{"formula": "bare monoclinic ZrO2(-111)", "case": "O atom (bonded to C, and to Zr of the surface; O-C 1.19 Å, O-surface Zr 2.37 Å) of intact adsorbed CoCp(CO)2, coverage 0.75 per nm²", "xc": "r2SCAN ΔSCF on r2SCAN+rVV10 geometries", "remark": "not checked against measurements", "initial-state part of the O 1s shift (relative to O bonded to C in gaseous CoCp(CO)2) [eV]": 0.42}
{"formula": "aminated (001) surface of monoclinic HfO₂ with 3.8 bridging NH₂ and 3.8 bridging OH groups per nm²", "case": "O atom (bonded to H and O, and to Hf of the surface) of intact adsorbed H2O2, surface coverage 0.95 nm⁻²", "xc": "r2SCAN ΔSCF on r2SCAN+rVV10 geometries", "remark": "its lab check passed, but had no case like this; the surface is metastable, as it has a lower form", "initial-state part of the O 1s shift (relative to the substrate's own line) [eV]": 2.99}
{"formula": "Si4O5N2 on Si(001)", "case": "O atom (bonded to 2 Si at 1.65 to 1.67 Å with an angle of 143°; 2.4 Å from the defect's centre; 0.4 Å into the Si from the interface) at interstitial H (charge 0; spin moment 1 μB; at the interface) in a stack", "xc": "PBEsol ΔSCF on HSE06 geometries", "remark": "atoms' shifts narrowly missed their lab check; one small model of the interface; atoms move off their sites; includes this model's interface dipole", "initial-state part of the O 1s shift (relative to the mean line inside the amorphous Si4O5N2 without the defect) [eV]": 0.52, "final-state (screening) part of the O 1s shift (relative to the mean line inside the amorphous Si4O5N2 without the defect) [eV]": -1.07}
{"formula": "buckled-dimer Si₀.₅Ge₀.₅(100)p(2×2) surface without adsorbates", "case": "O atom (bonded to H and O) of intact adsorbed H2O2, surface coverage 0.82 nm⁻²", "xc": "r2SCAN ΔSCF on r2SCAN+rVV10 geometries", "remark": "not checked against measurements; one random arrangement of the alloy; at best metastable, as a reacted form is lower", "initial-state part of the O 1s shift (relative to O bonded to H and O in gaseous H2O2) [eV]": 1.47}
{"formula": "hydroxylated α-cristobalite SiO₂(101) (single silanols, 4.9 OH/nm²)", "case": "O atom (in C4H12NO3Si; bonded to 2 O) of the adsorbed product of the step O-SiH2(NEt2)* + O3 → O-SiH(NEt2)(OOOH)* (earlier: SiH2(NEt2)2 binds at O-H and loses NEt2 as HNEt2), surface coverage 0.61 nm⁻²", "xc": "r2SCAN ΔSCF on r2SCAN+rVV10 geometries", "remark": "not checked against measurements; the product may have lower forms", "initial-state part of the O 1s shift (relative to O bonded to 2 O in gaseous O3) [eV]": -4.07}
{"formula": "(111) surface of TiN with a full oxygen overlayer where the next nitrogen layer would lie and hydrogen on every third oxygen atom", "case": "O atom (in a molecule with no bond to the surface; bonded to H and C; accepting an H bond from O, donating an H bond to O) of intact adsorbed MeOH, surface coverage 1.08 nm⁻²", "xc": "r2SCAN ΔSCF on r2SCAN+rVV10 geometries", "remark": "not checked against measurements; an idealized termination", "initial-state part of the O 1s shift (relative to O bonded to H and C in gaseous MeOH, after adding the adsorbate-free surface's work function) [eV]": 0.20}
{"formula": "4H-SiC with SiO₂ films on its polar faces", "case": "O atom (bonded to 2 Si at 1.63 to 1.66 Å with an angle of 164°; 3.5 Å from the defect's centre; 1.0 Å into the amorphous SiO2 from the interface at the Si face (0001) of 4H-SiC) at an O vacancy with added F (charge 0; spin moment 1 μB; 1.0 Å into the amorphous SiO2 from the interface at the Si face (0001) of 4H-SiC) in a stack", "xc": "PBEsol ΔSCF on HSE06 geometries", "remark": "atoms' shifts narrowly missed their lab check; one small model of the interface", "initial-state part of the O 1s shift (relative to the same atom without the defect) [eV]": 0.08, "final-state (screening) part of the O 1s shift (relative to the same atom without the defect) [eV]": -0.04}
{"formula": "unfunctionalized (0001) face of hexagonal La₂O₃", "case": "O atom (bonded to C, and to La of the surface; accepting an H bond from O) of intact adsorbed acetylacetone (enol), surface coverage 0.83 nm⁻²", "xc": "r2SCAN ΔSCF on r2SCAN+rVV10 geometries", "remark": "not checked against measurements; at best metastable, as a reacted form is lower", "initial-state part of the O 1s shift (relative to O bonded to C in gaseous Hacac) [eV]": -0.54}
{"formula": "hydroxylated α-Al2O3(0001), with 15.3 bridging OH per nm²", "case": "O atom (in CH3AlClO3; bonded to H and O; accepting an H bond from O, donating an H bond to Cl) of the adsorbed product of the step O-AlMeCl* + O3 → O-AlCl(CH2-OOOH)* (earlier: AlMe2Cl monomer binds at O-H and loses Me as CH4), coverage 0.73 per nm²", "xc": "r2SCAN ΔSCF on r2SCAN+rVV10 geometries", "remark": "its lab check passed, but had no case like this; the product may have lower forms", "initial-state part of the O 1s shift (relative to the substrate's own line) [eV]": 2.80}
{"formula": "hydroxylated β-Ga2O3(010), with 5.8 terminal OH and 5.8 bridging OH per nm²", "case": "O atom (in HO2; bonded to O, and to Ga of the surface; accepting an H bond from O) of the adsorbed product of the step OH* + H2O2 → OOH* + H2O, coverage 0.73 per nm²", "xc": "r2SCAN ΔSCF on r2SCAN+rVV10 geometries", "remark": "not checked against measurements; the product may have lower forms", "initial-state part of the O 1s shift (relative to O bonded to H and O in gaseous H2O2) [eV]": -0.78}
{"formula": "adsorbate-free Pt(111)", "case": "O atom (in C12H9Co2O6; bonded to C; O-C 1.14 Å; one of 2 alike) of reacted dicobalt hexacarbonyl tert-butylacetylene (split into C12H9Co2O6 (on Pt) and H (on Pt)), surface coverage 0.94 nm⁻²", "xc": "r2SCAN ΔSCF on r2SCAN+rVV10 geometries", "remark": "not checked against measurements; other products may be lower", "initial-state part of the O 1s shift (relative to O bonded to C in gaseous CCTBA, after adding the adsorbate-free surface's work function) [eV]": 0.72}
{"formula": "ZrO₂/SiO₂ (IL)/Si(001)", "case": "O atom (bonded to 2 Si at 1.65 to 1.66 Å with an angle of 142°; 3.0 Å from the defect's centre; 0.1 Å into the Si from the Si/SiO2 interface at the channel's upper face) at interstitial H (charge 0; spin moment 1 μB; 1.3 Å into the amorphous SiO2 from the Si/SiO2 interface at the channel's upper face) in a stack", "xc": "PBEsol ΔSCF on HSE06 geometries", "remark": "atoms' shifts narrowly missed their lab check; one small model of the interface", "initial-state part of the O 1s shift (relative to the same atom without the defect) [eV]": 0.02, "final-state (screening) part of the O 1s shift (relative to the same atom without the defect) [eV]": -0.04}